Computed values

rhombohedral TiYLu2O6 (space group R32, rhombohedral) by LDA -> maximum spin magnetic moment on a single atom 0.684 μ_B
cubic Mn2InO4 (space group Fd-3m, cubic) by r²SCAN -> maximum spin magnetic moment on a single atom 4.210 μ_B
rhombohedral NiBrI (space group R3m, rhombohedral), biaxially strained by +4.5% in the (0001) plane, cell otherwise fixed by vdW-DF-C09 -> maximum spin magnetic moment on a single atom 1.302 μ_B
tetragonal MnS (space group I-4m2, tetragonal) by PBEsol -> maximum spin magnetic moment on a single atom 3.890 μ_B; vs experimental value: MnS (α, Fm-3m): ordered moment = 5 μB (for Mn, 4.2 K)